## GaAlS3 [Cmc2_1, no. 36], isolated sheet, 2-layer
r2SCAN results
hole mass (harmonic mean over directions): 1.781 m_e

## ilmenite-type LiNbO3 [R-3, no. 148], substitutional selenium on the oxygen site, site fraction 1/24
r²SCAN+rVV10 results
remark: doubtful: the cell isn't fully relaxed
substitution energy: 4.60 eV

## rhombohedral LaCuO3, substitutional tellurium on the copper site, site fraction 1/8
r2SCAN results
remark: doubtful
substitution energy: -2.39 eV

## MgNi2In [P6_3/mmc, no. 194], (10-10) facet, slab thickness = 11.1 Å
r²SCAN+rVV10 results
density of states within about 0.2 eV of the Fermi level: 0.683 states/eV per atom

## Ca3Mg2Al7 [C2/m, no. 12]
MS-B86bl results
density of states within about 0.4 eV of the Fermi level: 0.398 states/eV per atom

## Fe2TiO5 [C2/c, no. 15]
r2SCAN results
largest spin moment on one atom: 3.839 μB

## Hf4C3O [Cmmm], Si substituting for C (site 1 of 2), 1 in 12
r2SCAN results
density of states within about 0.4 eV of the Fermi level: 0.221 states/eV per atom

## Sn2Pt3SSe9 [P3m1], neutral Se-on-Pt antisite (site 1 of 3), 45-atom cell
HSE06+D3(BJ) results
calculated gap between filled and empty levels: 0.170 eV